Computed values

| formula | space group | case | functional | remark | result |
|---|---|---|---|---|---|
| monoclinic Ba2Pt2In(100) surface | C2/c, monoclinic | 10.1 Å slab | r2SCAN+D3(BJ)-ATM | - | density of states within about 0.2 eV of the Fermi energy 0.532 states/eV per atom |
| orthorhombic ScZr7(100) surface | Immm, orthorhombic | 7.8 Å slab | N12 | - | density of states within about 0.2 eV of the Fermi energy 1.414 states/eV per atom |
| WMo3Ru4 | P-6m2 | - | PBEsol | - | density of states within about 0.2 eV of the Fermi energy 0.882 states/eV per atom; Hill shear modulus 132.3 GPa; modulus of elasticity (Hill average) 347.2 GPa; elastic constant C11 483.4 GPa; elastic constant C12 252.8 GPa; elastic constant C13 179.7 GPa |
| tetragonal Ni6SnSe2(100) surface | I4mm, tetragonal | 5.5 Å slab | r2SCAN+rVV10 | - | density of states within about 0.2 eV of the Fermi energy 0.797 states/eV per atom |
| Ba2SrCa | F-43m | - | r2SCAN-L | - | density of states within about 0.2 eV of the Fermi energy 1.485 states/eV per atom |
| cubic Ti3Ga(111) surface | Pm-3m, cubic | 11.5 Å slab | r2SCAN+SOC | - | density of states within about 0.2 eV of the Fermi energy 1.308 states/eV per atom |
| hexagonal Zr2RuGa3(10-10) surface | P63/mmc, hexagonal | 4.5 Å slab | HSE06 | - | density of states within about 0.2 eV of the Fermi energy 0.726 states/eV per atom |
| tetragonal LaIrAl3 | I4mm, tetragonal | - | LDA (VWN) | - | density of states within about 0.2 eV of the Fermi energy 0.633 states/eV per atom |
| orthorhombic Pd2Ge3(100) surface | Pnma, orthorhombic | 8.4 Å slab | rev-vdW-DF2 | doubtful | density of states within about 0.2 eV of the Fermi energy 0.648 states/eV per atom |
| Mg4PdAu2 | - | slab model of the (0001) surface, slab thickness of about 15 Å, surface indexed in the ordered cell | rMS-RPBEl | - | density of states within about 0.2 eV of the Fermi energy 0.354 states/eV per atom |
| tetragonal CaRh2GaSi(100) surface | P4/nmm, tetragonal | 8.2 Å slab | SOGGA | - | density of states within about 0.2 eV of the Fermi energy 0.424 states/eV per atom |
| monoclinic Ni2AuAgSn4(010) surface | C2/m, monoclinic | 6.1 Å slab | r2SCAN+rVV10 | - | density of states within about 0.2 eV of the Fermi energy 0.546 states/eV per atom |
| tetragonal Ta2Ni3(100) surface | P4/nmm, tetragonal | 4.7 Å slab | HSE06 | - | density of states within about 0.2 eV of the Fermi energy 0.688 states/eV per atom |
| orthorhombic BaSr2RhO5(010) surface | Immm, orthorhombic | 5.9 Å slab | optPBE-vdW | - | density of states within about 0.2 eV of the Fermi energy 0.466 states/eV per atom; degree of spin polarisation around EF -56.73 %; largest local spin magnetic moment μ_spin 0.481 μ_B |
| hexagonal ScAu5(10-10) surface | P-62m, hexagonal | 8.6 Å slab | PBEsol | - | density of states within about 0.2 eV of the Fermi energy 0.367 states/eV per atom |
| orthorhombic NbAu2 | Cmcm, orthorhombic | - | r2SCAN | - | density of states within about 0.2 eV of the Fermi energy 0.485 states/eV per atom |
| filled Re3B-type V3PN | - | - | HISS | - | density of states within about 0.2 eV of the Fermi energy 0.337 states/eV per atom |
| orthorhombic Mg5Rh6Sn(010) surface | Cmmm, orthorhombic | 13.1 Å slab | r2SCAN+D3(BJ) | doubtful | density of states within about 0.2 eV of the Fermi energy 0.481 states/eV per atom |
| rhombohedral YPt2Al(11-20) surface | R-3m, rhombohedral | 8.7 Å slab | r2SCAN+D3(BJ)+SOC | - | density of states within about 0.2 eV of the Fermi energy 0.558 states/eV per atom |
| tetragonal SrAu2Zn2(100) surface | I4/mmm, tetragonal | 8.4 Å slab | HSE06 | doubtful | density of states within about 0.2 eV of the Fermi energy 0.355 states/eV per atom |
| monoclinic SrMg3Cu(001) surface | P21/m, monoclinic | 13.7 Å slab | r2SCAN+rVV10 | - | density of states within about 0.2 eV of the Fermi energy 0.626 states/eV per atom |
| HfTa5Mo4 | P4/mmm | (110) surface, 6.8 Å film | r2SCAN | - | density of states within about 0.2 eV of the Fermi energy 0.977 states/eV per atom |
| monoclinic In8Sn3(100) surface | C2/m, monoclinic | 10.2 Å slab | HSE06 | - | density of states within about 0.2 eV of the Fermi energy 0.339 states/eV per atom |
| rhombohedral Y4SeS2(10-11) surface | R-3m, rhombohedral | 10.0 Å slab | PBEsol | - | density of states within about 0.2 eV of the Fermi energy 0.692 states/eV per atom |